When gaseous Si(NEt2) (name: (diethylamido)silicon) is calculated with binary-encounter-Bethe (BEB) theory on G0W0 levels//ωB97X-D3(BJ) (remark: not checked against measurements), the total electron impact ionisation cross-section at 8 eV is 0.429 Å², the total electron impact ionisation cross-section at 10 eV is 1.05 Å², the total electron impact ionisation cross-section at 12 eV is 2.00 Å², the total electron impact ionisation cross-section at 15 eV is 3.92 Å², the total electron impact ionisation cross-section at 20 eV is 7.93 Å² and the total electron impact ionisation cross-section at 30 eV is 13.5 Å².